ordered GaTe0.5S0.5, Ga-site Si (next to 1 Ga, 1 S and 2 Te) in a sheet, site fraction 1/16 by HSE06 hybrid DFT (remark: doubtful: it includes the strain energy of another functional's geometry) => substitution energy 1.9 eV
Rb2PdO2 (Immm), S substituting for O, 1 in 14 by HSE06 hybrid DFT => substitution energy 0.6 eV